Simulation summary

## hexagonal TaSi2 (tantalum silicide) (P6222), Ta randomly substituted for Si, Si-site fraction 18%, overall site fraction 12.2/100
GGA-PBEsol results
typical nearest-neighbor distance d(Ta–Ta): 2.75 Å
typical interatomic distance from tantalum to the closest silicon atom: 2.62 Å
typical nearest-neighbor distance d(Si–Si): 2.59 Å